r2SCAN gives CsAgGe2Cl6 (space group Pa-3) a crystal density of 3.25 g/cm³, an E_compound − E_competing phases of 23 meV/atom and a cohesive energy of 3.07 eV/atom. r2SCAN gives spinel MnRh2O4 a crystal density of 6.75 g/cm³, an E_compound − E_competing phases of 43 meV/atom and a cohesive energy of 4.86 eV/atom. PBEsol predicts that NiPdP4 (space group P2/m) has a crystal density of 5.46 g/cm³, an E_compound − E_competing phases of 41 meV/atom and a total density of states (TDOS) at EF of 0.23 per eV per atom. r2SCAN gives Zn2Be11S12 (space group C2) a crystal density of 2.69 g/cm³, an E_compound − E_competing phases of 45 meV/atom and a cohesive energy of 4.32 eV/atom.